Computed values

formula  space group  case  functional  result
Cu3Ga3S4O2  P-1, No. 2  -  DFT (PBEsol)  hole mass (harmonic mean over directions) 1.231 m_e
TiHfCN  P4/mmm, No. 123  neutral native carbon interstitial, supercell of 32 atoms  DFT (r2SCAN)  density of states within about 0.4 eV of the Fermi level 0.280 states/eV per atom